Calculated properties

## NbTaO$_5$ (Pm, no. 6)
HSEsol results
calculated smallest direct gap: 4.160 eV

## manganese aluminum (MnAl) (Pm$\bar{3}$m, no. 221), in the MnPt lattice
DFT (LDA) results
magnetic moment: 1.20 μ_B/atom